Computed values

crystal	space group	case	theory	remark	result
In5Bi2Te	Fmm2	neutral Te vacancy, 32-atom cell, from the pure elements	r2SCAN meta-GGA	-	formation energy E_f 1.7 eV
tetragonal Cu2Pd3W	P4/mmm	vanadium-on-tungsten substitution, 1 in every 4 substituted	DFT-LDA	-	density of states within about 0.4 eV of the Fermi energy 0.707 states/eV per atom
KBiSeTe	R3m	(11-20) surface, 10.9 Å film	HSE06 hybrid DFT	-	electron affinity χ 3.1 eV
ScCu3Ga2	P63/mmc	(10-10) surface, 10.7 Å film	HISS	doubtful: it includes the strain energy of another functional's geometry	surface energy σ 1.6 J/m^2
Sc6AsP2Sb3	C2/m	neutral O interstitial, 36-atom cell	r²SCAN+D3(BJ)	-	density of states within about 0.4 eV of the Fermi energy 0.229 states/eV per atom
trigonal AcBi2Li2Rb(11-20)	P-3m1	film thickness 4.9 Å	HSE03	-	calculated band-gap energy 1.0 eV
Ta5Fe	P4/mmm	(110) surface, 4.5 Å film	HSE06 hybrid DFT	-	calculated band-gap energy 0.0 eV
Ba4Zn3CdO4S4	Cm	-	BLYP	doubtful: it includes the strain energy of another functional's geometry	enthalpy of formation -1.9 eV per atom
tetragonal Pd4Zn5Zr	P4/mmm	-	MACE-MPA-0 (machine-learned potential)	without LO-TO splitting	highest optical phonon frequency at Γ 169 cm⁻¹
uranyl difluoride	-	hydrogen-on-fluorine substitution in a sheet, 1 in every 14 substituted	HISS	-	electron affinity χ 4.9 eV
rhombohedral Mg3S5Se2Zn4	R3m	antimony-on-selenium substitution (next to 4 Mg), 1 in every 6 substituted	r²SCAN+D3(BJ)-ATM	-	calculated width of the largest electronic gap close to E_F 0.862 eV; calculated HOMO-LUMO gap 0.000 eV
orthorhombic AgNi2Pd2Sn	Imm2	-	DFT (PBEsol)	-	atomic volume 15 A^3/atom
tetragonal GaGe2Sb	I-42d	neutral antisite antimony on the gallium sublattice, 32-atom supercell, elemental reference states	SevenNet-0 (machine-learned potential)	-	formation energy E_f 0.4 eV
orthorhombic As2BGa	Fmm2	neutral interstitial copper atom, 32-atom supercell, elemental reference states	r2SCAN meta-GGA	-	formation energy E_f 2.6 eV
tetragonal AsNi2PRh2	P4mm	iridium-on-rhodium substitution (next to 1 P), 1 in every 8 substituted	PBEsol+DMFT	-	largest persistent d-electron local moment in the paramagnet 0.050 μB; highest instantaneous on-site magnetic moment of the d electrons 1.193 μB
hexagonal AuSnU(11-20)	P63/mmc	film thickness 5.0 Å	DFT-LDA	-	net magnetization 1.0 μB per atom
orthorhombic H3Na2Rb(100)	Immm	film thickness 7.6 Å	MACE-MPA-0 (machine-learned potential)	-	surface energy σ 0.3 J/m^2
tetragonal CoCrTi2(110)	P4/mmm	film thickness 10.4 Å	r2SCAN meta-GGA	doubtful	average nearest-neighbor distance ⟨d_NN⟩ 2.534 Å; film thickness (nucleus to nucleus) 8.613 Å; minimum distance between any two atoms 2.440 Å
orthorhombic AuIn2Pd8(001)	Immm	film thickness 12.0 Å	BLYP	-	density of states within about 0.2 eV of the Fermi energy 0.686 states/eV per atom
orthorhombic FeMn2Ni7Pt2	Cmmm	neutral vacant nickel site (next to 4 Mn, 4 Ni and 4 Pt), 24-atom supercell, elemental reference states	DFT (PBEsol)	-	formation energy E_f 1.8 eV
tetragonal IrNiO4	I41md	-	DFT (PBEsol)	without LO-TO splitting	highest optical phonon frequency at Γ 792 cm⁻¹
orthorhombic NNb3(100)	Pnma	film thickness 11.0 Å	DFT (PBEsol)	-	density of states within about 0.2 eV of the Fermi energy 0.677 states/eV per atom
tetragonal Au4CuSi3Sr2	P-4m2	-	OFR2	-	density of states within about 0.4 eV of the Fermi energy 0.352 states/eV per atom
trigonal NiSb2Sn(11-20)	P3m1	film thickness 8.2 Å	mBEEF	-	density of states within about 0.2 eV of the Fermi energy 0.420 states/eV per atom